According to ωB97M-V//ωB97X-D3(BJ), the gas-phase dissociation BF2(OH2)⁻ (in loosely held pieces) → BF(OH2)⁻ (as loosely held pieces) + F (remark: not checked against measurements) has a ΔE_diss(0 K) of 4.27 eV.

According to ωB97M-V//ωB97X-D3(BJ), the gas-phase dissociation InMe2(OMe)⁻ → InMe2 + OCH3⁻ (remark: not checked against measurements) has a ΔE_diss(0 K) of 2.38 eV.